DFT results

We ran r²SCAN+rVV10 on orthorhombic Bi<sub>3</sub>GeS<sub>6</sub> (Cmc2<sub>1</sub>, #36) and found that its volume is 25.0 Å³ per atom.
We ran r²SCAN on cubic Y<sub>4</sub>Ge<sub>3</sub> (I-43d, #220) and found that its volume is 24.7 Å³ per atom.
When rhombohedral Bi<sub>2</sub>Se<sub>2</sub>S (R-3m, #166) is calculated with r²SCAN+D4, the volume is 28.3 Å³ per atom.
When trigonal Cu<sub>2</sub>PtMg<sub>3</sub> (P-3m1, #164) is calculated with r²SCAN, the volume is 15.3 Å³ per atom.
When triclinic Pb<sub>2</sub>K<sub>6</sub>O<sub>5</sub> (P-1, #2) is calculated with r²SCAN, the volume is 22.8 Å³ per atom.
We ran r²SCAN on hexagonal MnEr<sub>6</sub>Te<sub>2</sub> (P-62m, #189) and found that its volume is 26.4 Å³ per atom.
We ran r²SCAN on monoclinic magnesium metaphosphate (C2/c, #15) and found that its volume is 11.3 Å³ per atom.
When Co2ZnSn (Fm-3m) is calculated with r²SCAN+rVV10, the volume is 13.1 Å³ per atom.
When Hf2CSb (P63/mmc) is calculated with r²SCAN, the volume is 17.3 Å³ per atom.
When trigonal Bi<sub>4</sub>SnPo<sub>7</sub> (P-3m1, #164) is calculated with optB86b-vdW, the volume is 36.3 Å³ per atom.
When cubic TiCu<sub>3</sub>KSe<sub>4</sub> (P-43m, #215) is calculated with HSE, the volume is 25.4 Å³ per atom.
When monoclinic In<sub>3</sub>Te<sub>4</sub> (C2/m, #12) is calculated with r²SCAN, the volume is 31.7 Å³ per atom.
We ran r²SCAN+U on tetragonal CdCu<sub>2</sub>O<sub>4</sub> (I4<sub>1</sub>/a, #88) and found that its volume is 10.7 Å³ per atom.
We ran r²SCAN on tetragonal In<sub>2</sub>AsTe (P4/mmm, #123) and found that its volume is 26.4 Å³ per atom.
When orthorhombic Zr<sub>3</sub>Sc<sub>2</sub>Ge<sub>4</sub> (Pnma, #62) is calculated with r²SCAN, the volume is 19.8 Å³ per atom.
We ran HSE on defect chalcopyrite zinc aluminum telluride and found that its volume is 31.1 Å³ per atom.